Calculated properties

compound  case  theory  remark  energy relative to its polar form at -2 V/nm [meV per 10-atom cell]  energy relative to its polar form at -1 V/nm [meV per 10-atom cell]  energy relative to its polar form at -0.4 V/nm [meV per 10-atom cell]  energy relative to its polar form at 0 V/nm [meV per 10-atom cell]  energy relative to its polar form at 0.4 V/nm [meV per 10-atom cell]  energy relative to its polar form at 1 V/nm [meV per 10-atom cell]
a CuInP2S6-type monolayer of CuGaP2S6 at the transition state of uniform polarization reversal  the polar form is taken with its dipole pointing up, in an applied vertical field D/ε0, positive upward, atoms held fixed  DFT-PBEsol  not checked against measurements  173.84  181.03  185.42  188.37  191.35  195.87
CuInP2S6-type monolayer of AgBiP2Se6 at the transition state of uniform reversal with its dipole like the polar form's  up-polarized, external out-of-plane field D/ε0, positive upward, fixed geometry  DFT-PBEsol  not checked against measurements  34.00  38.22  40.69  42.31  43.90  46.25